First-principles data

Calculations on BaGa (space group I4/mmm, no. 139) with LDA (remark: doubtful: it includes the strain energy of another functional's geometry) yield a formation enthalpy of -0.5 eV per atom.
Calculations on MnNiSe2S2 (space group Cm) with r2SCAN+rVV10 (remark: doubtful: it includes the strain energy of another functional's geometry) yield a formation enthalpy of -0.5 eV per atom.
Calculations on Ba₄TiSn₃S₁₂ (space group I4mm, no. 107) with r2SCAN yield a formation enthalpy of -1.4 eV per atom.
Calculations on ScAuGa (space group P-62m, no. 189) with LDA (remark: doubtful: it includes the strain energy of another functional's geometry) yield a formation enthalpy of -0.8 eV per atom.